Calculated properties

At the DFT-PBEsol level, a two-dimensional structure of HfSe2 (in-plane strain εxx = εyy = -0.8%) shows an IP of 5.36 eV. According to DFT-PBEsol, the (001) surface of orthorhombic PtSi in Pnma (11.8 Å film) has a mean density of states in a window of roughly ±0.2 eV centred on EF of 0.275 states/eV per atom. According to DFT-r2SCAN, ScPb2NbO6 in Amm2 (remark: doubtful: it includes the strain energy of another functional's geometry) has a formation energy from the elements of -2.53 eV atom⁻¹. At the DFT-PBEsol level, the point defect N_O (site 2 of 2) in ScAl3O6 in R3 (16.7% N substitution) shows a calculated largest energy gap near the Fermi level of 3.494 eV and a calculated HOMO-LUMO gap of 0.214 eV. At the DFT (LDA) level, CdGeBi2 in P-4m2 (remark: doubtful: the k-mesh, or the interpolation on it, may be too coarse) shows a unit-cell edge length a of 4.373 Å and a c-axis lattice parameter of 5.576 Å. According to DFT-r2SCAN, Nb2C in Pnma has a mean density of states in a window of roughly ±0.4 eV centred on EF of 0.364 states/eV per atom. According to rev-vdW-DF2, a two-dimensional structure of NbSSe in P63mc (1 layer thick) (remark: doubtful) has a workfunction of 6.12 eV. At the TPSS level, H4MnO2Cl2 in C2/m (remark: doubtful: it includes the strain energy of another functional's geometry) shows a formation energy from the elements of -1.00 eV atom⁻¹. When it is measured, the formation enthalpy is -1.2575 eV/atom (monoclinic). At the MS2 level, a two-dimensional structure of r-BN in R3m (number of layers: 2) (remark: doubtful) shows a conduction-band effective mass of 0.49 m_e. According to DFT (LDA), the (001) CaMgO4 surface in P21/c (film thickness 7.7 Å) (remark: doubtful: it includes the strain energy of another functional's geometry) has a surface energy of 0.87 J/m². At the DFT (LDA) level, the (110) surface of ZrGeTe4 in Cmc21 (3.8 Å film) shows a conduction band minimum below the vacuum level of 4.08 eV. According to DFT (LDA), a (111)-oriented film of Cr (t ≈ 7 Å, outermost Cr atoms replaced with V) has a mean density of states in a window of roughly ±0.2 eV centred on EF of 1.070 states/eV per atom.